Crystal	Symmetry	Case	Method	Result
GeSc2Se2Te2	I-4m2	+0.8% biaxial strain in the (001) plane	SevenNet-l3i5 (machine-learned potential)	strain energy 1.286 meV/atom; direction-averaged in-plane stress σ$_{ip}$ (positive for tension) 0.939 GPa
gallium aluminum nitride (Ga$_2$AlN$_3$)	#156	+3% uniaxial deformation along [11$\bar{2}$0], cell otherwise fixed	LDA	harmonic mean of the directional hole effective masses 0.491 m_e; strain energy 11.29 meV/atom; applied uniaxial stress (σ > 0 for tension) 11.09 GPa
beryllium dibromide	#72	-	GW (G0W0@PBE)	theoretical bandgap 7.7 eV
NbWS2Se2	-	sheet, +0.75% biaxial strain in its plane	LDA	vacuum work function 5.9 eV
tantalum molybdenum zinc germanide (Ta$_3$Mo$_3$ZnGe)	#146	+2.4% uniaxial deformation along [0001], cell otherwise fixed	PBE	theoretical bandgap 0.0 eV
ruthenium monosilicide	#198	using the CoSi cell parameters	PET-OMat-S (machine-learned potential)	longitudinal sound velocity v$_l$ (polycrystalline) 8.723 km/s; transverse wave speed c$_T$ in a polycrystalline solid 4.248 km/s; Debye temperature derived from elastic moduli 641.7 K
Ba$_2$MgCl$_4$I$_2$	#139	pressurized to 2 GPa	PBEsol	electron band mass 0.59 m_e
Zn3S2Se	C222	-	PET-MAD-S 1.6+D3(BJ) (machine-learned potential)	atomic volume 18 Å^3/atom
CaZn$_2$ intermetallic	#191	biaxially strained by +2% in the (0001) plane, cell otherwise fixed	PBE	mean density of states in a window of roughly ±0.2 eV centred on E$_F$ 0.670 states/eV per atom; average Fermi velocity 5.709 10⁵ m/s; direction-averaged in-plane stress σ$_{ip}$ (positive for tension) 2.146 GPa
copper aluminum gallium oxide (Cu$_2$AlGaO$_4$)	#164	-	PBEsol	C$_{33}$ 538.8 GPa; C$_{44}$ 33.46 GPa; Hill-averaged Poisson ratio 0.321; longitudinal sound velocity v$_l$ (polycrystalline) 6.845 km/s; transverse wave speed c$_T$ in a polycrystalline solid 3.512 km/s; Debye temperature derived from elastic moduli 536.0 K
TaMoSSe$_3$	#156	-	PBE+D3(BJ)	a 3.320 angstrom; lattice parameter c 12.51 angstrom; crystal density 7.593 g/cc; mean nearest-neighbor separation 2.521 angstrom
Al$_3$As$_2$Sb	#44	+2.4% uniaxial deformation along [100], cell otherwise fixed	HSE06	theoretical E$_g$^dir 1.879 eV